DFT results

formula & space group & theory & remark & result \\
\hline
ZrPdAgAl & F-43m & r2SCAN & - & real part of the dielectric function at 633 nm 1.1; ε$_{2}$ at 633 nm 13 \\
cubic AuDyPb & F$\bar{4}$3m, cubic & r2SCAN & metallic, and in good metals electrons carry most of the heat & Pugh ratio (K/G) 2.07; compressional wave velocity 3.34 km/s; transverse acoustic velocity 1.81 km/s; average elastic wave velocity v$_{m}$ 2.02 km/s; Debye temperature θ$_{D}$ 204 K; minimum lattice thermal conductivity 0.44 W m⁻¹ K⁻¹ \\
C7H11N3O3 & P-1 & r2SCAN+rVV10 shifted to the HSE06 gap & - & refractive index at 589 nm in a direction 7° from the a axis 1.59; refractive index at 589 nm in a direction 21° from the b axis 1.86; RI at 589 nm (close to the ab-plane normal) 2.64 \\
trigonal Ba$_{3}$Fe$_{2}$LaO$_{9}$ & P$\bar{3}$m1, trigonal & r2SCAN+U & - & average volume per atom 14.2 A^3/atom \\